DFT results

r2SCAN on HSE06 geometries gives Sn on Hf's site next to Y on Hf's site in monoclinic HfO2 in P21/c (charge 0, spin 1/2, about C1 symmetry, nucleus: Y with 7 O at 2.15 to 2.39 Å, part of the defect, 4.5 Å from the atom with the most spin) a net spin on the atom (in its Voronoi cell) of 0.008 electrons.

PBEsol on HSE06 geometries predicts that a pair made of S at the C position and an O interstitial defect in 4H-silicon carbide in P6₃mc (4H polytype, charge +1, spin 1/2, on the quasi-cubic site of C, about C1 symmetry, nucleus: Si with 4 C at 1.80 to 1.89 Å, 1.8 Å from the atom with the most spin) (remark: this charge is never the stable one) has a net spin on the atom (in its Voronoi cell) of 0.025 electrons.